Cd4CuPd5 (P4/mmm, tetragonal), uniaxial strain ε = +4.5% along [110]
functional: SOGGA
computed bandgap: 0.00 eV

Al2C6Cl10N2Te4 (P-1, triclinic)
functional: HSE06+D3(BJ)
computed bandgap: 0.83 eV

C4H4GaI3N2 (P-1, triclinic), biaxially strained by -1.6% in the (001) plane
functional: GLLB-SC
computed bandgap: 3.70 eV

Pb3MgSe4 (I4/mmm)
functional: LAK
computed bandgap: 1.17 eV

ScHfTaO6 (P-31c), -0.75% biaxial strain in the (0001) plane
functional: ωB97X
computed bandgap: 10.36 eV

I6PbPd (R-3m, rhombohedral)
functional: BEEF-vdW
computed bandgap: 0.00 eV

Bi2Pb2O7 (Fd-3m)
functional: r²SCAN
computed bandgap: 2.15 eV

As4Ba3Cu2Mg2 (P-3m1, trigonal)
functional: PBEsol
computed bandgap: 0.16 eV